Calculated properties

tetragonal Tm₂Ge₂O₇; r2SCAN; vibrational free energy (50 K) 70 meV/atom; vibrational free energy (100 K) 68 meV/atom; vibrational free energy (200 K) 59 meV/atom; vibrational free energy (298 K) 42 meV/atom; vibrational free energy (600 K) -46 meV/atom; vibrational free energy (1000 K) -216 meV/atom
barium calcium manganese oxide BaCaMn₂O₅ (P4/mmm, no. 123); r²SCAN+U; vibrational free energy (50 K) 59 meV/atom; vibrational free energy (100 K) 57 meV/atom; vibrational free energy (200 K) 48 meV/atom; vibrational free energy (298 K) 31 meV/atom; vibrational free energy (600 K) -59 meV/atom; vibrational free energy (1000 K) -235 meV/atom
YMgO₄B (Pnma, no. 62); r2SCAN; vibrational free energy (50 K) 86 meV/atom; vibrational free energy (100 K) 85 meV/atom; vibrational free energy (200 K) 78 meV/atom; vibrational free energy (298 K) 64 meV/atom; vibrational free energy (600 K) -12 meV/atom; vibrational free energy (1000 K) -164 meV/atom
La₃Sn₇ intermetallic (Cmmm, no. 65); r2SCAN; vibrational free energy (50 K) 16 meV/atom; vibrational free energy (100 K) 7 meV/atom; vibrational free energy (200 K) -24 meV/atom; vibrational free energy (298 K) -68 meV/atom; vibrational free energy (600 K) -246 meV/atom; vibrational free energy (1000 K) -543 meV/atom
Hf₂La₂O₇ pyrochlore; r2SCAN; vibrational free energy (50 K) 57 meV/atom; vibrational free energy (100 K) 55 meV/atom; vibrational free energy (200 K) 43 meV/atom; vibrational free energy (298 K) 23 meV/atom; vibrational free energy (600 K) -76 meV/atom; vibrational free energy (1000 K) -263 meV/atom
ZnSiAs₂ (R3m, no. 160); r2SCAN; vibrational free energy (50 K) 37 meV/atom; vibrational free energy (100 K) 33 meV/atom; vibrational free energy (200 K) 16 meV/atom; vibrational free energy (298 K) -12 meV/atom; vibrational free energy (600 K) -138 meV/atom; vibrational free energy (1000 K) -364 meV/atom
Gd2O3 (Ia-3); r2SCAN; vibrational free energy (50 K) 53 meV/atom; vibrational free energy (100 K) 51 meV/atom; vibrational free energy (200 K) 40 meV/atom; vibrational free energy (298 K) 19 meV/atom; vibrational free energy (600 K) -81 meV/atom; vibrational free energy (1000 K) -270 meV/atom
zircon-type YAsO4 (I41/amd); r2SCAN; vibrational free energy (50 K) 73 meV/atom; vibrational free energy (100 K) 72 meV/atom; vibrational free energy (200 K) 64 meV/atom; vibrational free energy (298 K) 48 meV/atom; vibrational free energy (600 K) -36 meV/atom; vibrational free energy (1000 K) -200 meV/atom
bismuth selenide Bi₈Se₇ (P-3m1, no. 164); r²SCAN+rVV10; vibrational free energy (50 K) 15 meV/atom; vibrational free energy (100 K) 7 meV/atom; vibrational free energy (200 K) -26 meV/atom; vibrational free energy (298 K) -70 meV/atom; vibrational free energy (600 K) -251 meV/atom; vibrational free energy (1000 K) -551 meV/atom
ZrGeTeSe₃ (Cmc2₁, no. 36); r²SCAN+rVV10; vibrational free energy (50 K) 27 meV/atom; vibrational free energy (100 K) 22 meV/atom; vibrational free energy (200 K) 0.0 meV/atom; vibrational free energy (298 K) -33 meV/atom; vibrational free energy (600 K) -177 meV/atom; vibrational free energy (1000 K) -428 meV/atom
MgCr2Te4 (Fd-3m); r²SCAN+rVV10; vibrational free energy (50 K) 28 meV/atom; vibrational free energy (100 K) 23 meV/atom; vibrational free energy (200 K) 2 meV/atom; vibrational free energy (298 K) -31 meV/atom; vibrational free energy (600 K) -174 meV/atom; vibrational free energy (1000 K) -423 meV/atom
LaBN₂ (P-1, no. 2); r2SCAN; vibrational free energy (50 K) 95 meV/atom; vibrational free energy (100 K) 94 meV/atom; vibrational free energy (200 K) 85 meV/atom; vibrational free energy (298 K) 71 meV/atom; vibrational free energy (600 K) -4 meV/atom; vibrational free energy (1000 K) -154 meV/atom
PbOHBr (Pnma, no. 62); r2SCAN; vibrational free energy (50 K) 96 meV/atom; vibrational free energy (100 K) 90 meV/atom; vibrational free energy (200 K) 68 meV/atom; vibrational free energy (298 K) 37 meV/atom; vibrational free energy (600 K) -92 meV/atom; vibrational free energy (1000 K) -317 meV/atom
alpha-ZnCl₂; r²SCAN+rVV10; vibrational free energy (50 K) 31 meV/atom; vibrational free energy (100 K) 26 meV/atom; vibrational free energy (200 K) 4 meV/atom; vibrational free energy (298 K) -28 meV/atom; vibrational free energy (600 K) -170 meV/atom; vibrational free energy (1000 K) -417 meV/atom
MnN₄H₈Cl₂ (C2/m, no. 12); r²SCAN+rVV10; vibrational free energy (50 K) 214 meV/atom; vibrational free energy (100 K) 212 meV/atom; vibrational free energy (200 K) 205 meV/atom; vibrational free energy (298 K) 193 meV/atom; vibrational free energy (600 K) 133 meV/atom; vibrational free energy (1000 K) 15 meV/atom
cesium dysprosium zinc selenide CsDyZnSe₃ (Cmcm, no. 63); r²SCAN+rVV10; vibrational free energy (50 K) 21 meV/atom; vibrational free energy (100 K) 15 meV/atom; vibrational free energy (200 K) -12 meV/atom; vibrational free energy (298 K) -51 meV/atom; vibrational free energy (600 K) -213 meV/atom; vibrational free energy (1000 K) -488 meV/atom
MnAg₂TeO₆ (R3, no. 146); r²SCAN+U; vibrational free energy (50 K) 63 meV/atom; vibrational free energy (100 K) 60 meV/atom; vibrational free energy (200 K) 48 meV/atom; vibrational free energy (298 K) 28 meV/atom; vibrational free energy (600 K) -68 meV/atom; vibrational free energy (1000 K) -252 meV/atom
cubic CoSe2 (Pa-3); r2SCAN; vibrational free energy (50 K) 33 meV/atom; vibrational free energy (100 K) 30 meV/atom; vibrational free energy (200 K) 14 meV/atom; vibrational free energy (298 K) -13 meV/atom; vibrational free energy (600 K) -139 meV/atom; vibrational free energy (1000 K) -365 meV/atom
Bi₂Ba₂O₂Te₃ (C2/m, no. 12); r²SCAN+rVV10; vibrational free energy (50 K) 25 meV/atom; vibrational free energy (100 K) 18 meV/atom; vibrational free energy (200 K) -10 meV/atom; vibrational free energy (298 K) -49 meV/atom; vibrational free energy (600 K) -210 meV/atom; vibrational free energy (1000 K) -483 meV/atom
potassium gold oxide KAuO₂ (Pmmm, no. 47); r2SCAN; vibrational free energy (50 K) 53 meV/atom; vibrational free energy (100 K) 50 meV/atom; vibrational free energy (200 K) 35 meV/atom; vibrational free energy (298 K) 11 meV/atom; vibrational free energy (600 K) -99 meV/atom; vibrational free energy (1000 K) -303 meV/atom
barium holmium palladium oxide BaHo₂PdO₅ (P4/mbm, no. 127); r2SCAN; vibrational free energy (50 K) 52 meV/atom; vibrational free energy (100 K) 50 meV/atom; vibrational free energy (200 K) 36 meV/atom; vibrational free energy (298 K) 14 meV/atom; vibrational free energy (600 K) -92 meV/atom; vibrational free energy (1000 K) -290 meV/atom
HgGeS (P3m1); r²SCAN+rVV10; vibrational free energy (50 K) 21 meV/atom; vibrational free energy (100 K) 11 meV/atom; vibrational free energy (200 K) -24 meV/atom; vibrational free energy (298 K) -69 meV/atom; vibrational free energy (600 K) -251 meV/atom; vibrational free energy (1000 K) -551 meV/atom
Cr₂P₃O₁₂ (R-3c, no. 167); r²SCAN+U; vibrational free energy (50 K) 88 meV/atom; vibrational free energy (100 K) 87 meV/atom; vibrational free energy (200 K) 79 meV/atom; vibrational free energy (298 K) 65 meV/atom; vibrational free energy (600 K) -9 meV/atom; vibrational free energy (1000 K) -159 meV/atom
barium vanadium sulfide Ba₃V₂S₇ (P6₃, no. 173); r²SCAN+rVV10; vibrational free energy (50 K) 35 meV/atom; vibrational free energy (100 K) 31 meV/atom; vibrational free energy (200 K) 11 meV/atom; vibrational free energy (298 K) -18 meV/atom; vibrational free energy (600 K) -151 meV/atom; vibrational free energy (1000 K) -386 meV/atom